Simulation summary

When Al₃Ru₄Si (Im3̄m) is calculated with r2SCAN (remark: doubtful: it includes the strain energy of another functional's geometry), the energy of mixing from RuAl and RuSi in the Pm-3m structure is -48.68 meV/atom.

We ran optB88-vdW on AlRu₄Si₃ (Im3̄m) (remark: doubtful: it includes the strain energy of another functional's geometry) and found that its energy of mixing from RuAl and RuSi in the Pm-3m structure is -39.16 meV/atom.